Simulation summary

| Crystal | Space group | System | Functional | Result | measured |
|---|---|---|---|---|---|
| orthorhombic LiNa$_{5}$C$_{6}$ | No. 44 | - | GGA-PBEsol | bulk modulus B$_{0}$ 32 GPa | - |
| rhombohedral ordered AlP$_{0.5}$Sb$_{0.5}$ | No. 160 | - | HSE | calculated minimum direct band gap 1.112 eV | - |
| NbMoN2 | P-6m2 | (11-20) surface, 7.3 Å film | GGA-PBEsol | electron work function 4.13 eV | - |
| (11-20)-oriented rhombohedral ordered Sr$_{0.2}$Ca$_{0.8}$S surface | No. 166 | 4.0 Å film | r²SCAN | valence band maximum below the vacuum level 5.05 eV | - |
| cubic carbon (C) | No. 227 | (111)-oriented surface, 6.2 Å film, hydrogen-capped | GGA-PBEsol | film thickness t between the outermost non-hydrogen atom centers 4.574 Å; minimum interatomic distance excluding H atoms 1.530 Å | - |
| triclinic Sn$_{3}$Se$_{2}$S$_{4}$ | No. 2 | nanosheet, 2 layers | PBEsol+D3 | electron affinity 5.27 eV | - |
| orthorhombic ordered ZrSi$_{0.5}$Ge$_{0.5}$ | No. 47 | - | GGA-PBE | calculated band-gap energy 0.00 eV | - |
| (010)-oriented C54 titanium disilicide surface | - | 8.3 Å film | DFT-LDA | electron work function 4.74 eV | TiSi2 (Fddd): work function = 3.95 eV |